V₁₂O₂₉ in C2/m was studied in DFT-r2SCAN (remark: the magnetic order is undecided), where its largest site-resolved magnetic moment equals 0.31 Bohr magnetons, its saturation magnetisation μ_0M_s equals 0.05 T, its absolute DOS spin polarization at EF equals 93 % and its energy gain of the FM state over the most stable alternative spin configuration equals 1 meV per magnetic atom.
Within r²SCAN+rVV10, CuScTeS in P3m1 is found to have a ρ_calc of 5.04 g/cc, an energy relative to the most stable decomposition products of 90 meV atom⁻¹ and an energy of cohesion of 4.64 eV atom⁻¹.
Within DFT-r2SCAN, lithium cyanide (LiCN) in Pnma is found to have a magnetic moment of 0.0 μB/atom.
the (118) Zr₅Au₃ surface in P4/mmm was studied in DFT-r2SCAN, where its surface formation energy equals 1.7 J m⁻².